First-principles data

formula  symmetry  method  result
KCrTe2  P-3m1  DFT-PBE  maximum local moment m_max 3.09 μ_B; magnetic polarization J 0.00 T; ferromagnetic stabilization energy relative to the lowest competing magnetic order 0.0 meV per magnetic atom
tungsten(III) chloride  Pm-3m  r2SCAN+rVV10  maximum local moment m_max 1.61 μ_B; magnetic polarization J 0.00 T; ferromagnetic stabilization energy relative to the lowest competing magnetic order -385.1 meV per magnetic atom
Pt3Al3Si4  Im-3m  DFT-PBE  calculated energy band gap 0.00 eV
MgPt3O6  Cmmm  DFT (r2SCAN)  volume per atom 11.2 Å³ per atom